Calculated properties

C3In2N3Ti8 [P-3m1, No. 164], Al_In, 12.5% Al by HSE → density of states within about 0.4 eV of the Fermi level 0.254 states/eV per atom
VMoC [Pca21], S substituting for C, 1 in 8 by HSE → density of states within about 0.4 eV of the Fermi level 0.458 states/eV per atom
Ba5Ga5Si [P-6m2, No. 187] by r²SCAN (remark: doubtful) → density of states within about 0.4 eV of the Fermi level 0.336 states/eV per atom
AgBa4Rh2 [I-42d, No. 122] by rMS-RPBEl → density of states within about 0.4 eV of the Fermi level 0.481 states/eV per atom
Ca3Cd3Zn [Imm2, No. 44] by optB88-vdW → density of states within about 0.4 eV of the Fermi level 0.654 states/eV per atom, energy of mixing from Ca3Zn4 and Ca3Cd4 in the Immm structure 2.389 meV/atom
CrMoCN [P-3m1] by HSE → density of states within about 0.4 eV of the Fermi level 0.306 states/eV per atom
In3MgRh4 [I4/mmm, No. 139] by MVS → density of states within about 0.4 eV of the Fermi level 0.241 states/eV per atom
AuCu7 [P-6m2, No. 187] by r²SCAN → density of states within about 0.4 eV of the Fermi level 0.306 states/eV per atom
Hf4MnN24Nb4Ti15 [I4mm, No. 107] by GGA-PBEsol → density of states within about 0.4 eV of the Fermi level 0.426 states/eV per atom, spin polarisation near the Fermi level 2.92 %, largest spin moment on one atom 3.354 μB
Fe2Si (diiron silicide) [P-3m1, No. 164] by GGA-PBEsol → density of states within about 0.4 eV of the Fermi level 0.673 states/eV per atom, spin polarisation near the Fermi level 22.94 %, largest spin moment on one atom 2.551 μB
Hf5SnSb2 [I4/mcm] by HSE → density of states within about 0.4 eV of the Fermi level 0.546 states/eV per atom
LaZnC [C2/m], Cu substituting for Zn, 1 in 8 by r2SCAN+rVV10 → density of states within about 0.4 eV of the Fermi level 0.667 states/eV per atom